[ωB97M-V//PBE0-D3(BJ) in PySCF] the gas-phase reaction Rh(allyl)(C2H4)2 + H2 → RhH(C2H4)2 + propene (remark: not checked against measurements; the saddle lies below the separated products; oxidative addition wasn't searched): enthalpy of activation at 298 K (one step, relative to separated reactants) = 48.8 kJ mol⁻¹
[B2GP-PLYP-D3(BJ)//ωB97X-D3(BJ)] gaseous AlH(NEtMe2), name: (ethyldimethylamine)hydridoaluminium (remark: not checked against measurements; more diffuse functions might bind the anion more; the ion is at best metastable): vertical photodetachment energy of the anion (loosely associated fragments) = 0.22 eV